First-principles data

| formula | space group | method | calculated band gap [eV] |
|---|---|---|---|
| MoPt3 | Pmmm, No. 47 | hybrid DFT (HSE06) | 0.00 |